DFT results

Crystal & Space group & System & Method & Remark & Result \\
\hline
a free-standing (111) film of 8 cation layers cut from polar orthorhombic (Pca21) HfO2 & - & polar axis c, with 1 × (F⁻ added on the positive face and O replaced by F on the negative face) per 45 Å² cell & PBEsol on r2SCAN+rVV10 geometries & not checked against measurements & E$_{surf}$ (mean of both faces, relative to the crystal and free HF and H2O at 0 K) 0.85 J m-2; excess energy over the bulk monoclinic (P21/c) polymorph and free HF and H$_2$O molecules at 0 K 208.3 meV per cation; energy of the parent bulk crystal relative to the bulk monoclinic (P21/c) phase 60.0 meV per cation; total-energy change from the pristine slab per charge pair introduced at the surfaces, with HF as reactant and H$_2$O as product (negative = exothermic) -3.844 eV; electron potential energy in vacuum outside the positive polar surface minus that outside the negative one 0.76 eV \\
a free-standing (100) film of 6 cation layers cut from θ (C2/m) Al2O3 & - & indexed on a 11.8 × 2.9 × 5.6 Å cell, 2×1 cell, with 3 H2O taken up on each face per 33 Å² cell & r2SCAN on r2SCAN+rVV10 geometries & the same calculation in r2SCAN+rVV10 missed its lab check & E$_{surf}$ (mean of both faces, relative to the crystal and free H2O at 0 K) -0.32 J m-2; ΔE per adsorbed H$_2$O with respect to the clean film (negative when adsorption is favored) -0.759 eV \\
isolated slab with 3 metal-atom layers built from bulk P42/nmc ZrO$_2$ in the (101) orientation & - & indexed on a 3.6 × 3.6 × 5.2 Å cell, with 4 × (O replaced by 2 F) on each face per 45 Å² cell & r2SCAN on r2SCAN+rVV10 geometries & not checked against measurements; it may have no barrier to the lower form; only metastable & E$_{surf}$ (mean of both faces, relative to the crystal and free HF and H2O at 0 K) -0.85 J m-2; excess energy over the bulk monoclinic (P21/c) polymorph and free HF and H$_2$O molecules at 0 K -324.8 meV per cation; reaction energy relative to the bare film per O replaced by 2 F, consuming HF and releasing H$_2$O (negative if favorable) -1.478 eV; magnitude of the vacuum-level offset between the two faces 0.00 eV \\
6-cation-layer CeO$_2$(100) slab (fluorite, Fm-3m) in vacuum & - & with 3 H2O taken up on each face per 29 Å² cell & PBEsol on r2SCAN+rVV10 geometries & the same calculation in r2SCAN+rVV10 missed its lab check & E$_{surf}$ (mean of both faces, relative to the crystal and free H2O at 0 K) -0.33 J m-2; ΔE per adsorbed H$_2$O with respect to the clean film (negative when adsorption is favored) -1.204 eV \\
isolated slab with 6 metal-atom layers built from bulk P42/nmc Hf$_{0.5}$Zr$_{0.5}$O$_2$ in the (110) orientation & - & indexed on a 3.6 × 3.6 × 5.2 Å cell, Hf and Zr in alternate planes, with 4 H2O taken up on each face per 26 Å² cell & one-shot HSE06 on r2SCAN+rVV10 orbitals and geometries & the same calculation in r2SCAN+rVV10 missed its lab check & E$_{surf}$ (mean of both faces, relative to the crystal and free H2O at 0 K) -0.78 J m-2; ΔE per adsorbed H$_2$O with respect to the clean film (negative when adsorption is favored) -1.060 eV \\
diplatinum silicide (213) & I4/mmm & outer planes as cut: Pt/Pt/Si/Pt at depths of 0.0/0.7/1.0/1.3 Å, axes: 4.0 × 4.0 × 6.0 Å & RPBE//rev-vdW-DF2 & not checked against measurements & E$_{surf}$ (at mid-range chemical potentials) 1.56 J m-2 \\
a free-standing (101) film of 4 cation layers cut from anatase (I41/amd) TiO2 & - & in-plane lattice relaxed, with areas as cut, bare & HSE06 on r2SCAN+rVV10 geometries & not checked against measurements & E$_{surf}$ (mean of both faces) 0.57 J m-2; magnitude of the vacuum-level offset between the two faces 0.00 eV \\
substrate-free film of 6 cation layers cut parallel to (0001) from a wurtzite-type GaN crystal (P63mc) & - & 2×2 cell, with 3 × (F⁻ added on the positive face and H⁺ added on the negative face) per 35 Å² cell & LDA on r2SCAN+rVV10 geometries & not checked against measurements & E$_{surf}$ (mean of both faces, relative to the crystal and free HF at 0 K) 0.13 J m-2; E$_{rel}$ (refs. bulk P63mc WZ and free HF, 0 K) 23.0 meV per cation; total-energy change per pair of compensating surface charges, relative to the bare film, with HF consumed (negative if favored) -4.527 eV \\